{"compound": "Ti3Co2GeC3", "space_group": "P4/mmm", "method": "r2SCAN", "volume [Å³ per atom]": 10.8}
{"compound": "KPF₆", "space_group": "R-3", "method": "diffusion Monte Carlo on cohesion (with LDA's fixed nodes, against r2SCAN)", "correction by diffusion Monte Carlo to the cohesive energy [eV per atom]": 0.05}
{"compound": "Ga2SnVO6", "space_group": "R3", "method": "r2SCAN+U", "density [g/cm³]": 6.33, "energy above competing phases [meV/atom]": 115, "states at Fermi level [per eV per atom]": 0.03}
{"compound": "CrAgIn₈", "space_group": "R-3m", "method": "r2SCAN", "formation energy [eV per atom]": 0.17}
{"compound": "Sc2Ir5AlB2", "space_group": "Pmmm", "method": "r2SCAN", "formation energy [eV per atom]": -0.70}
{"compound": "Cu₂ZnRuO₄", "space_group": "C2/c", "method": "r2SCAN", "volume [Å³ per atom]": 11.5}
{"compound": "VPd₂", "space_group": "Immm", "system": "double counting: fixed, bands: pbesol, kelvin: 600", "method": "PBEsol+DMFT at 600 K with a fixed double counting", "magnetic ions' share of the states at the poorer edge of the gap by DMFT, taken as 0 if there is no gap or a wide band sets it [%]": 0.00}
{"compound": "Hf₂Ti₃Co₈In₃ (221) surface", "space_group": "Pm-3m", "method": "r2SCAN", "surface energy [J/m²]": 2.32}